Simulation summary

PBEsol predicts that Cs2SnBrCl3I2 [Fmm2] (+3% biaxial strain in the (100) plane, other dimensions held) has a calculated VBM–CBM gap of 1.09 eV.
HSE06 gives Mn$_2$B$_2$Si [Cmmm, orthorhombic] ((001) plane strained biaxially by -2.4%) a calculated VBM–CBM gap of 0.00 eV.
PBEsol gives Cu3NbSe3Te [R3m] a calculated VBM–CBM gap of 1.13 eV.
LDA predicts that Y10BC [C2/m] has a calculated VBM–CBM gap of 0.00 eV.